Computed values

AuO [C2/m]; r2SCAN+rVV10; mass density 11.86 g/cm^3; E$_{compound}$ − E$_{competing}$ phases 63 meV/atom; E$_{coh}$ 3.41 eV/atom
Mg$_{5}$Ag [Amm2]; DFT-r2SCAN; mass density 3.05 g/cm^3; E$_{compound}$ − E$_{competing}$ phases 41 meV/atom; E$_{coh}$ 1.95 eV/atom; DOS at E$_{F}$ 0.27 per eV per atom
Bi$_{3}$O$_{2}$ClF$_{4}$ [P$\bar{1}$]; r2SCAN+rVV10; mass density 7.65 g/cm^3; E$_{compound}$ − E$_{competing}$ phases 94 meV/atom; E$_{coh}$ 3.86 eV/atom
CH$_{4}$O$_{2}$Se [P$\bar{1}$]; revPBE+D3; mass density 2.53 g/cm^3
MgNi$_{2}$O$_{3}$ [I4/mmm]; DFT-r2SCAN; mass density 5.72 g/cm^3; E$_{coh}$ 5.00 eV/atom
SrGe$_{2}$ [Imma]; DFT-r2SCAN; mass density 5.03 g/cm^3; E$_{coh}$ 3.70 eV/atom; DOS at E$_{F}$ 0.335 per eV per atom
TaVMn$_{2}$ [Fm$\bar{3}$m]; DFT-r2SCAN; mass density 10.98 g/cm^3; E$_{compound}$ − E$_{competing}$ phases 91 meV/atom; E$_{coh}$ 4.86 eV/atom; DOS at E$_{F}$ 0.27 per eV per atom
Li$_{3}$Bi [P3m1]; DFT-r2SCAN; mass density 4.79 g/cm^3; E$_{compound}$ − E$_{competing}$ phases 22 meV/atom; E$_{coh}$ 2.36 eV/atom [observed: Li3Bi (cubic, Fm-3m): density 4.98 g/cm³]
V$_{2}$Ir$_{6}$B [Fm$\bar{3}$m]; DFT-r2SCAN; mass density 17.37 g/cm^3; E$_{compound}$ − E$_{competing}$ phases 122 meV/atom; E$_{coh}$ 6.88 eV/atom; DOS at E$_{F}$ 0.69 per eV per atom
LiZn2InSe4 [Pmn21]; DFT-r2SCAN; mass density 4.84 g/cm^3; E$_{compound}$ − E$_{competing}$ phases 8 meV/atom; E$_{coh}$ 3.07 eV/atom
AsOCl$_{3}$ [P2$_{1}$/m]; rev-vdW-DF2; mass density 2.21 g/cm^3
LaRhC$_{2}$ [P4$_{1}$]; DFT-PBE; mass density 7.23 g/cm^3; E$_{compound}$ − E$_{competing}$ phases 18 meV/atom; E$_{coh}$ 6.76 eV/atom; DOS at E$_{F}$ 0.10 per eV per atom
GdPd2Bi [Fm-3m]; DFT-PBE; mass density 11.29 g/cm^3; E$_{compound}$ − E$_{competing}$ phases 79 meV/atom; E$_{coh}$ 4.13 eV/atom; DOS at E$_{F}$ 0.35 per eV per atom
Rb$_{2}$FeF$_{5}$ [P4/mmm]; DFT-r2SCAN; mass density 3.50 g/cm^3; E$_{coh}$ 4.21 eV/atom
CsAu [P63/mmc]; DFT-r2SCAN; mass density 6.84 g/cm^3; E$_{compound}$ − E$_{competing}$ phases 52 meV/atom; E$_{coh}$ 2.37 eV/atom; DOS at E$_{F}$ 0.00 per eV per atom [observed: CsAu (CsCl type, Pm-3m): density 7.065 g/cm³]
LaAuSn [F$\bar{4}$3m], spin polarisation off; DFT-r2SCAN; mass density 8.93 g/cm^3; E$_{coh}$ 4.49 eV/atom
SrLuCuTe3 [Cmcm]; DFT-r2SCAN; mass density 6.72 g/cm^3; E$_{compound}$ − E$_{competing}$ phases -6 meV/atom; E$_{coh}$ 4.16 eV/atom
TlPt$_{2}$Se$_{3}$ [P$\bar{3}$m1]; HSE06+D3; mass density 10.82 g/cm^3; E$_{compound}$ − E$_{competing}$ phases -51 meV/atom
GdPd$_{2}$Si [Pnma]; DFT-r2SCAN; mass density 9.28 g/cm^3; E$_{compound}$ − E$_{competing}$ phases -17 meV/atom; E$_{coh}$ 5.18 eV/atom; DOS at E$_{F}$ 0.40 per eV per atom
BaCdAu$_{2}$(CN)$_{6}$ [P1]; DFT-r2SCAN; mass density 4.09 g/cm^3; E$_{compound}$ − E$_{competing}$ phases 314 meV/atom; E$_{coh}$ 5.23 eV/atom
CoNiB [Fmmm]; DFT-r2SCAN; mass density 8.28 g/cm^3; E$_{compound}$ − E$_{competing}$ phases 20 meV/atom; E$_{coh}$ 5.41 eV/atom; DOS at E$_{F}$ 0.54 per eV per atom
LaPtSn [Cmc21]; DFT-r2SCAN; mass density 10.10 g/cm^3; E$_{coh}$ 5.42 eV/atom; DOS at E$_{F}$ 0.429 per eV per atom
ScAuSi [F$\bar{4}$3m]; r2SCAN+rVV10; mass density 7.75 g/cm^3; E$_{compound}$ − E$_{competing}$ phases 82 meV/atom; E$_{coh}$ 5.01 eV/atom
ThCr2Si2-type SrCo$_{2}$P$_{2}$; DFT-r2SCAN; mass density 5.39 g/cm^3; E$_{compound}$ − E$_{competing}$ phases -72 meV/atom; E$_{coh}$ 4.45 eV/atom; DOS at E$_{F}$ 0.47 per eV per atom